Compound  Symmetry  System  Method  Nearest-neighbour Ir–C distance, charge state -4 [Å]  off-centre displacement of the Ir atom at charge -4 [Å]
Si2CN4  Aea2  Ir on C's site  DD-RSH-CAM  1.93  1.82